crystal; space group; case; method; remark; result
Al-Mn-Cu compound Al2MnCu; P4/mmm; -; r²SCAN; -; "electronic DOS in a window of about ±0.2 eV centered on the Fermi energy 0.387 states/eV per atom; mean Fermi speed 5.334 10⁵ m/s; electron spin polarization in an energy window around EF -9.04 %; maximum atom-resolved spin moment 2.789 μB"
Hg2Zn3S4Se; Imm2; (010) slab, 5.9 Å slab; GGA-PBEsol; -; "average distance from each atom to its closest neighbor 2.357 Å; extent of the slab's atomic coordinates along the surface normal 4.381 Å; separation of the closest pair of atoms 2.277 Å"
hafnium titanium iridium silicide (Hf4Ti3IrSi8); Pm; -; r²SCAN; -; atomic volume 15.7 Å^3/atom
indium gallium aluminum arsenide (InGaAlAs3); Cm; (010) slab, 8.3 Å slab; GGA-PBE; -; "average distance from each atom to its closest neighbor 2.501 Å; extent of the slab's atomic coordinates along the surface normal 6.866 Å; separation of the closest pair of atoms 2.452 Å"
GeSn3O8; P3; -; LAK; -; calculated band-gap energy 2.67 eV
Al5P2As3; Cm; -; GGA-PBEsol; -; formation enthalpy -0.49 eV/atom
BiSbTe3; Cm; -; PBE+D3(BJ); -; atomic volume 31.8 Å^3/atom
zirconium tin selenide (ZrSn3Se8); P-3m1; 2D sheet, layer count 2; LDA; -; calculated band-gap energy 0.20 eV
hafnium vanadium oxide (HfVO4); F222; -; GGA-PBEsol; -; "mass per unit volume 6.657 g/cm³; average distance from each atom to its closest neighbor 1.947 Å; mean nearest-neighbour (NN) distance of hafnium for a coordination number of 6 2.051 Å"
zirconium titanium oxide (ZrTiO4); I-4m2; (100) slab, 7.8 Å slab; GGA-PBE; -; E_vac − E_VBM 6.83 eV
GaAlNAs; P3m1; -; GGA-PBE; -; "electronic DOS in a window of about ±0.2 eV centered on the Fermi energy 0.136 states/eV per atom; mean Fermi speed 3.876 10⁵ m/s"
SnGe3Se2Te2; Pm; neutral O interstitial, 32-atom cell; rVV10; -; "calculated max. energy gap near EF 0.495 eV; calculated occupied-unoccupied gap 0.495 eV"
Si2GeN4; I-42d; -; PET-MAD-S 1.6 (machine-learned potential); -; atomic volume 10.1 Å^3/atom
W3MoS7Se; P3m1; neutral Se vacancy, 48-atom cell; PBE+D3(BJ); -; "average outward movement of the atoms coordinating the defect site -0.066 Å; maximum change in position of a host atom 0.082 Å"
Hf4S2Se3Te3; P3m1; Nb substituting for Hf (site 3 of 4), 1 in 12; r²SCAN+D3(BJ); -; substitutional energy 1.95 eV
Sb2Se2Te; R-3m; 2D sheet, layer count 3; PBE0@PBE; -; E_vac − E_VBM 5.39 eV
Ir-Pd compound Ir2Pd; I4/mmm; (100) slab, 4.1 Å slab; GGA-PBE; -; electronic DOS in a window of about ±0.2 eV centered on the Fermi energy 1.854 states/eV per atom
K5Cl3Br2; C2/m; -; LDA; -; "calculated max. energy gap near EF 4.130 eV; calculated occupied-unoccupied gap 4.130 eV"
Al2NP; R3m; (11-20) slab, 3.4 Å slab; HSE; -; calculated band-gap energy 3.57 eV
GeSi5; I-4m2; (100) slab, d_slab = 7.7 Å, hydrogen termination; r²SCAN; -; CBM depth below vacuum 3.43 eV
hafnium niobium oxide (HfNbO4); I4_1/a; -; r²SCAN; -; atomic volume 11.0 Å^3/atom
hexagonal GeO2; -; (0001) slab, 9.6 Å slab; GGA-PBEsol; -; E_vac − E_VBM 8.28 eV
Ga3AsP2O12; C2; -; GGA-PBEsol; -; "average high-frequency dielectric constant 2.871; static refractive index n(0) averaged over directions 1.694"
Be2YN2Br; P-6m2; (11-20) surface, 7.8 Å film; r²SCAN; doubtful: the cells may differ in a second way, such as a distortion that only some of them made, so their differences needn't come from the stated change; E_vac − E_VBM 3.81 eV